Co2SiGe2 (P-3m1, trigonal)
functional: DFT-LDA
formation energy from the elements: -0.23 eV atom⁻¹

Zr3IrCuNiAl3 (P-6)
functional: PET-OMat-S (machine-learned potential)
remark: without LO-TO splitting
maximum zone-center phonon frequency (no LO-TO splitting): 310 cm-1

InZnPt2Sr (I-4m2, tetragonal)
functional: r2SCAN meta-GGA
lattice constant a: 4.272 Å
unit-cell parameter c: 11.72 Å
mass density: 10.21 g/cm³
average nearest-neighbor distance ⟨d_NN⟩: 2.786 Å

In2Ga2AsSb3 (R3m, rhombohedral)
functional: r2SCAN meta-GGA
remark: without LO-TO splitting
maximum zone-center phonon frequency (no LO-TO splitting): 217 cm-1

TiScY (I4mm, tetragonal)
functional: DFT (PBEsol)
wavenumber of the lowest-lying optical phonon at the Brillouin zone centre (negative if imaginary): 114.9 cm-1

Sr2PdPtH8 (C2/m)
functional: DFT (PBEsol)
formation energy from the elements: -0.50 eV atom⁻¹

Ag3NaSiSe4 (P-43m, cubic)
functional: DFT-LDA
harmonic average of the effective mass of holes over crystal directions: 0.610 mₑ

SnTe (Pnma, orthorhombic)
functional: DFT (PBEsol)
remark: without LO-TO splitting
maximum zone-center phonon frequency (no LO-TO splitting): 136 cm-1

Cu2AgCl4 (I-4, tetragonal)
functional: PET-OMat-S (machine-learned potential)
Hill shear modulus: 5.33 GPa
E_VRH: 14.07 GPa
elastic stiffness c11: 16.24 GPa
elastic stiffness c12: 10.62 GPa
elastic stiffness c13: 11.64 GPa
elastic stiffness c33: 16.65 GPa

Mg2SrTeO6 (R-3, rhombohedral)
functional: MACE-MPA-0+D3(BJ) (machine-learned potential)
wavenumber of the lowest-lying optical phonon at the Brillouin zone centre (negative if imaginary): 106.3 cm-1

AlBN2 (R3m, rhombohedral)
functional: PBEsol on HSE06 bands + spin-orbit coupling
isotropically averaged electron mobility μ_e at 300 K: 254.5 cm2/V·s
electron mobility in the ab plane at 300 K: 221.7 cm2/V·s
electron mobility (∥ c, 300 K): 320.2 cm2/V·s

CsK2SbO4 (I-4, tetragonal)
functional: DFT-LDA
V/N: 20.5 Å³/atom

Hf3ZrC4 (Cmmm, orthorhombic), lattice fixed to that of ZrTa3C4
functional: LAK
N(E) within ~0.2 eV of E_F: 0.111 states/eV per atom

Mg4SrRb (F-43m, cubic)
functional: DFT-LDA
remark: doubtful
N(E) within ~0.2 eV of E_F: 0.803 states/eV per atom

Y3SeP2 (Immm, orthorhombic)
functional: HSE06 hybrid DFT
calculated E_gap: 0.00 eV

CsPbBr3 (Cmcm), +3.6% biaxial strain in the (010) plane, other dimensions held
functional: DFT (PBEsol)
wavenumber of the lowest-lying optical phonon at the Brillouin zone centre (negative if imaginary): 18.33 cm-1
mean electronic dielectric constant ε_∞: 4.072
direction-averaged n(0): 2.018